Calculated properties

GW (G0W0@PBEsol) run on InSc₃O₆ [Pm] finished: theoretical smallest direct gap = 4.172 eV
PET-OMat-S (machine-learned potential) run on IrCo₂Ni [P3m1] (remark: without LO-TO splitting) finished: highest zone-center phonon frequency = 288 cm⁻¹
PBEsol run on Ta₂TiVC₄ [C2/m], -1.2% strain applied along the [010] axis finished: lattice constant a = 10.16 Å, lattice constant b = 3.041 Å, lattice constant c = 5.341 Å, density = 10.40 g/cm³, mean distance to the nearest neighbour = 2.145 Å, shortest distance from Ta to its first shell of neighbours = 2.183 Å
r2SCAN+SOC run on ScMg [Pm-3m], on the lattice of ScAg finished: density of states within about 0.2 eV of the Fermi level = 1.014 states/eV per atom, mean Fermi velocity = 3.718 10⁵ m/s
PBE run on ScZnAlC₂ [P4̄m2], at p = 4.5 GPa finished: volume = 13.1 Å³ per atom
r2SCAN run on ScGeBiTe₄, isolated sheet (remark: doubtful) finished: electron affinity = 4.98 eV
r2SCAN run on B2 ZrRu [Pm3̄m], at p = 4 GPa finished: density of states within about 0.2 eV of the Fermi level = 0.253 states/eV per atom
PBE+D4 run on ordered In₀.₅Ga₀.₅N [P4̄m2], biaxial ε_∥ = +1%, (001) plane finished: energy relative to the unstrained cell = 1.340 meV/atom, mean in-plane stress, positive in tension = 1.752 GPa
r2SCAN+D3(BJ) run on ordered SnS₀.₇₅SeTe₀.₂₅ [P3m1], -3% strain applied along the [0001] axis finished: volume = 25.1 Å³ per atom
PBEsol run on ordered Li₀.₅Na₀.₅CoO₂ [C2/m] (remark: doubtful) finished: hole mass (harmonic mean over directions) = 4.103 m_e
PBE run on ordered AlP₀.₆As₀.₄ [R3m] (remark: without LO-TO splitting) finished: highest zone-center phonon frequency = 446 cm⁻¹
PBE run on Li2Sr2Mg2O5 [P-3m1] finished: lowest optical phonon at the zone centre (negative if imaginary) = 90.53 cm⁻¹, mean electronic relative permittivity = 3.603